With r2SCAN, we obtain for the (001) surface of Ni7Pd3Au2 [P-1] an adsorption energy of whole O2 in r2SCAN of -0.44 eV.
Calculations on the (001) surface plane of GePt$_{2}$ [I4/mmm] with r2SCAN yield an adsorption energy of whole O2 in r2SCAN of -0.18 eV.